Computed values

Q: What does r2SCAN+U+rVV10 give for Co(SO4)F (P-1)?
A: The D_calc is 3.56 g/cm^3 and the signed distance to the hull of all other phases (positive above) is 35 meV/atom.

Q: What does DFT-r2SCAN give for TiMoAl6 (Cmmm)?
A: The D_calc is 4.19 g/cm^3, the atomisation energy per atom is 4.39 eV per atom and the electronic density of states at the Fermi level N(EF) is 0.216 per eV per atom.

Q: What does DFT-r2SCAN give for CoGa6O (P21/c) (remark: the magnetic order is undecided)?
A: The maximum local moment m_max is 0.49 μB, the saturation magnetisation μ_0M_s is 0.00 T, the abs((N_↑ − N_↓)/(N_↑ + N_↓)) at EF is 0.00 % and the energy of the lowest non-ferromagnetic order relative to the ferromagnetic state is -2 meV per magnetic atom.

Q: What does DFT-HSE06 give for bismuth tantalum oxide (BiTa3O9) (P2_1/m)?
A: The atomic volume is 13 Å³/atom.